At the PBEsol level, Ta2W7 [P-3m1, #164] shows a density of states within about 0.2 eV of the Fermi level of 0.348 states/eV per atom, a shear modulus (Hill average) of 138.6 GPa, a Young's modulus (Hill average) of 360.1 GPa, an elastic constant C11 of 477.7 GPa, an elastic constant C12 of 199.8 GPa and an elastic constant C13 of 220.0 GPa.
According to PBEsol, Ti2PtAu [P4/mmm, #123] has a density of states within about 0.2 eV of the Fermi level of 1.064 states/eV per atom, a mean Fermi velocity of 3.862 10⁵ m/s, a shear modulus (Hill average) of 75.07 GPa, a Young's modulus (Hill average) of 199.1 GPa, an elastic constant C11 of 243.3 GPa and an elastic constant C12 of 159.6 GPa.
At the HSE06 level, Zr3S4Te2 [P-3m1, #164] (-0.5% biaxial strain in the (0001) plane) shows a density of states within about 0.2 eV of the Fermi level of 0.145 states/eV per atom.
At the rSCAN level, MoRu3Al2 [P4/mmm] (on the lattice of MoRu3Si2) shows a density of states within about 0.2 eV of the Fermi level of 0.623 states/eV per atom.